First-principles data

HSE06 on r2SCAN geometries gives an O atom (bonded to 1 In, 1 Ga and 2 Zn; 3.85 Å from the defect) at interstitial H (charge -1; as H on metal; nearest metals Ga at 1.6 Å, Ga at 2.0 Å, Ga at 2.9 Å, In at 3.0 Å and Zn at 3.3 Å) in amorphous In-Ga-Zn-O (In:Ga:Zn = 1:3:6) (remark: such values missed their lab check; a learned potential made the glass; usually not the lowest form at this charge) a NQCC C_Q for ¹⁷O of 2.40 MHz.
LAK on r2SCAN geometries gives InGaZnO4 (R3m) with Ta on 4% of the Ga sites (4.9×10²⁰ cm⁻³) (crystal with Ga and Zn in separate layers, periodic array of neutral dopants, at the undoped r2SCAN lattice, no spin-orbit coupling) (remark: the same calculation in HSE06 missed its lab check) a Fermi level relative to the valence band maximum of 3.066 eV, a doping-induced increase in optical bandgap of 1.098 eV, an electron optical mass of 0.422 m0 and a Drude plasma frequency of 1.79 eV.
ωB97X-D3(BJ) gives the transition state of the gas-phase ligand exchange RhCl3 + SiH2I2 → RhCl2I + SiH2ClI (triplet path) an imaginary frequency ν‡ (absolute value) of 90 cm-1, a Σq_Hirshfeld (atoms of reactant 1) of -0.09 e and an α minus β electron population on the first reactant's atoms of 1.88.
HSE06 gives interstitial Ru (Ru_{i}) in orthorhombic silicon carbodiimide nitride (Aea2, #41) a nearest-neighbour Ru–N distance, charge state +3 of 2.06 Å, a nearest-neighbour Ru–N distance, charge state +2 of 2.12 Å, a nearest-neighbour Ru–N distance, charge state +1 of 2.17 Å, a nearest-neighbour Ru–N distance, charge state 0 of 2.07 Å, a nearest-neighbour Ru–C distance, charge state -1 of 1.96 Å and a nearest-neighbour Ru–C distance, charge state -2 of 1.90 Å.
PBE0-D3(BJ)/SMD//B3LYP-D4 predicts that the oxidative attack of aqueous H2O2, together with HF, on the Ge–Si bond of the SiGe model cluster GeH(OH)2-SiH3 (multi-step oxidation pathway, 3 extra explicit waters, 1 mol L⁻¹ pre-associated etchant) (remark: this method missed its lab check; no saddle was found, so a constrained structure stands in for it) has a G_rel(TS2) at 25 °C (Si–O bond making, isolated reactants = 0) of 22.4 kJ mol⁻¹ and a Gibbs free energy change at 25 °C on going from the separated reactants to transition state 4 (breaking of the Si-F bond) of 42.2 kJ mol⁻¹.
r2SCAN+rVV10 predicts that the band of the O-H stretch of OH bonded to Hf and Si (one mode per cell) at the reacting site before the step Hf-O-H* + Hf(NMe2)4 → Hf-O-Hf(NMe2)3* + HNMe2 (earlier: HfCl4 binds at O-H and loses Cl as HCl, then H2O replaces the grafted group's Cl with OH, releasing HCl (three times)) on (101) surface of α-cristobalite SiO2 with 4.9 Q³ silanols/nm² (1.6 nm² surface cell) (remark: not checked against measurements) has an infrared intensity per cell for polarization perpendicular to the surface of 15 km/mol.
r2SCAN + transition-state theory with a kT/h prefactor predicts that a vacant O site near the boundary between HfO2/SiO2 and a Si0.75Ge0.25(001) layer constrained to the in-plane Si lattice constant (0.3 Å into the Si0.75Ge0.25 from interface 1, the upper (001) face of Si0.75Ge0.25 against SiO2, total charge 0, reaction: Si-Si + H2S → Si-SH + H-Si) (remark: one path at one site in one model; an end point may not be fully relaxed; more than one step, with one saddle converged; not checked against measurements) has a log10(k_forward [s⁻¹]), ZPE included, at 125 °C of -6.7 and a log10(k_forward [s⁻¹]), ZPE included, at 400 °C of 1.5.
HSE06 on r2SCAN geometries gives a Ga atom (bonded to 5 O; 2.55 Å from the defect) at interstitial H (charge +1; as a hydroxyl; nearest metals Zn at 2.5 Å, Ga at 2.5 Å, Ga at 2.6 Å, Zn at 2.6 Å and Ga at 2.7 Å) in amorphous In-Ga-Zn-O (In:Ga:Zn = 1:4:1) (remark: such values missed their lab check; a learned potential made the glass) a ⁷¹Ga quadrupole coupling C_Q (eQV_zz/h) of -15.1 MHz.
r2SCAN ΔSCF on r2SCAN+rVV10 geometries predicts that a surface Ti atom (bonded to 3 N, and to 2 O of the adsorbate; 0.1 Å above the adsorbate-free surface's top heavy atom) beside reacted RuO4 (split into Ru (on Ti) and 4 × O (on Ti)) on bare TiN(111), ending in Ti (coverage 1.08 × 10¹⁴ cm⁻²) (remark: its lab check passed, but had no case like this; its calibration, in a metal, may not carry over; other products may be lower) has a BE(Ti 2p3/2) relative to the Fermi edge with single-line experimental calibration of 454.86 eV.
r2SCAN+rVV10 predicts that the reaction H(surface) + 1/2 I2(g) → I(surface) + 1/2 H2(g) on 4H-SiC(0001), with one H on each top Si atom, after replacing 3.1 H per nm² by I (0.98 nm² cell) (remark: this method missed its lab check on metals; on the hexagonally stacked one of this polytype's two terraces) has a ΔEr averaged over coverage from 0 to this value of -0.90 eV.
r2SCAN+rVV10 on rev-vdW-DF2 geometries predicts that an ordered monolayer of the carboxylic acid C7H6O2 (R-COOH → RCOO* + H*, R = phenyl, H* on a surface anion) on bare α-Al2O3(1-102) (2.74 molecules per nm², 2 per cell) (remark: not checked against measurements) has a grafting energy per molecule from the vapour onto the ungrafted surface (favourable when negative) of -3.41 eV.
PBEsol ΔSCF on r2SCAN+rVV10 geometries gives a C atom (in C2H5Ga; bonded to 2 H, C and Ga) of the adsorbed product of the step O-H* + O-GaEt2* → (O)2GaEt* + C2H6 (earlier: GaEt3 binds at O-H and loses Et as C2H6) on hydroxyl-covered β-Ga2O3(010) slab with 5.8 terminal and 5.8 bridging OH per nm² of surface (coverage 0.73 × 10¹⁴ cm⁻²) (remark: its lab check passed, but had no case like this; the product may have lower forms) a BE(C 1s) relative to E_vac of the surface prior to adsorption (single-line experimental calibration) of 288.68 eV.
r2SCAN on HSE06 geometries gives the N–Si complex (N_{O}–Si_{Y}) in bixbyite yttrium oxide (charge +3, spin 1/2, on the Y site with 6 O at a mean 2.28 Å, about C1 symmetry, nucleus: N with 1 O at 1.38 Å, 1 Si at 1.81 Å and 1 Y at 2.48 Å, part of the defect and with the most spin) a ¹⁴N nuclear quadrupole coupling constant of -5.49 MHz and a site spin magnetisation (Voronoi-cell integration) of 0.726 electrons.
HSE06 predicts that interstitial Ru (Ru_{i}) in cubic ordered Mg0.125Zn0.875Se (F-43m, #216) (atomically ordered alloy) (remark: a lower state may be missing; this method missed its lab check) has a highest stable charge q of 2 e and a lowest stable charge state of 0.00 e.
r²SCAN predicts that Y solute in hexagonal molybdenum monocarbide (P-6m2, #187) (element-rich limits at μi = μi(pure element) or where a vacancy formation energy reaches zero, other compounds neglected) (remark: this method missed its lab check) has an activation energy for Mo-vacancy-mediated diffusion at equilibrium under Mo-rich conditions, referenced to the most stable site of 8.20 eV and an equilibrium activation energy for diffusion by the Mo vacancy mechanism, relative to its most stable site (C-rich limit) of 7.77 eV.
HSE06 gives interstitial H near the interface of amorphous Al2O3 on bixbyite In2O3(001) (2.6 Å into the bixbyite In2O3 from interface 2, bonded to 1 O at charge +1, bonded to 1 In at charge -1) (remark: one site in one model) a net spin moment, q = +1 of 0.00 μB, a H–O bond length, the shortest bond of the H atom, in charge state +1 of 0.974 Å and an IAO charge of the H atom, charge state +1 of 0.38 e.